Simulation summary

- indium gallium zinc oxide (P2/m), O_i–Hf_In complex, cation-ordered structure, lowest-energy configuration for each charge state: DFT-HSE06 (remark: its two charges lie on unlike sites or axes; not checked against measurements) thermodynamic transition level ε(+1/-1) relative to the valence band maximum at a hydrostatic volumetric strain of -1.5% 2.446 eV, thermodynamic transition level ε(+1/-1) relative to the valence band maximum at a hydrostatic volumetric strain of +1.5% 2.565 eV, Fermi level above E_V at which the stable charge state changes between +1 and -1, with -2% biaxial strain in the (001) plane 2.658 eV, Fermi level above E_V at which the stable charge state changes between +1 and -1, with +2% biaxial strain in the (001) plane 2.328 eV, CTL (+1/-1) referenced to the valence band edge at -1% strain, uniaxial loading along [100] 2.494 eV, CTL (+1/-1) referenced to the valence band edge at +1% strain, uniaxial loading along [100] 2.521 eV